Calculated properties

Crystal & Symmetry & Case & Theory & Remark & Axial ⁹¹Zr hyperfine coupling b (A∥ = a + 2b) [MHz] \\
\hline
ordered Hf$_{0.5}$Zr$_{0.5}$O$_{2}$ & Pc & defect pair of Y incorporated on the Hf sublattice and W incorporated on the Hf sublattice ($\mathrm{Y_{Hf}}$–$\mathrm{W_{Hf}}$), polar orthorhombic phase, Hf and Zr in alternate (001) planes, charge 0, spin 1/2, about C1 symmetry, nucleus: Zr with 7 O at 2.02 to 2.27 Å, 3.41 Å from the atom with the most spin & r2SCAN on HSE06 geometries & hardly checked against measurements for such a metal; the isotropic part lacks core polarization; in a test radical the isotropic part was over 25% off the all-electron value & -0.66 \\
baddeleyite (ZrO$_{2}$) & - & defect pair of Hf incorporated on the Zr sublattice and F incorporated on the O sublattice ($\mathrm{Hf_{Zr}}$–$\mathrm{F_{O}}$), charge 0, spin 1/2, on the O site with 3 Zr at a mean 2.09 Å, about C1 symmetry, nucleus: Zr with 6 O at 2.12 to 2.26 Å and 1 F at 2.23 Å, with the most spin & r2SCAN on HSE06 geometries & hardly checked against measurements for such a metal; the orbital term is left out, and may be large; the isotropic part lacks core polarization; in a test radical the isotropic part was over 25% off the all-electron value & -9.78 \\